Co (0001), bare, reaction Ru(tmm)(CO)3 → C7H5O3Ru* + H* (by C-H scission; Ru(tmm)(CO)3 = tricarbonyl(trimethylenemethane)ruthenium) at a full inhibitor layer of 3-hexyne (bound by hexyne → C6H9* + ½ H2; 3.4 per nm²), cell footprint 1.47 nm² | r²SCAN+rVV10 | Bader charge on the reacting Co atom in the transition state: 0.15 e | Bader charge on the reacting C atom in the transition state: -0.43 e | Bader charge on the reacting H atom in the transition state: -0.14 e
Ru (0001), bare, reaction CoCp(CO)2 → Co(C5H5)(CO)* + CO* (CoCp(CO)2 = dicarbonyl(cyclopentadienyl)cobalt) at a full inhibitor layer of (dimethylamino)trimethylsilane (bound by SiMe3(NMe2) → SiC5H14N* + ½ H2; 1.9 per nm²), less one molecule per cell,, cell footprint 1.57 nm² | r²SCAN+rVV10 | Bader charge on the reacting Co atom in the transition state: 0.56 e | Bader charge on the reacting C atom in the transition state: 0.76 e